rhombohedral In₂Zn₂S₅ (R3m), Vac_{S}
functional: the study of a defect in DD-RSH-CAM (on r2SCAN+rVV10's structures)
depth of the deepest anion vacancy level from the nearest band edge (DD-RSH-CAM): 0.53 eV
donor level below the CBM (DD-RSH-CAM): 0.53 eV

SnGe7Te8 (R3m), Te vacancy
functional: the study of a defect in DD-RSH-CAM (with r2SCAN+rVV10's lattice and size correction)
depth of the deepest anion vacancy level from the nearest band edge (DD-RSH-CAM): 0.18 eV

rhombohedral Al₂MgSe₄ (R3̄m), Vac_{Se}
functional: the study of a defect in DD-RSH-CAM (with r2SCAN+rVV10's lattice and size correction)
depth of the deepest anion vacancy level from the nearest band edge (DD-RSH-CAM): 1.15 eV
donor level below the CBM (DD-RSH-CAM): 1.59 eV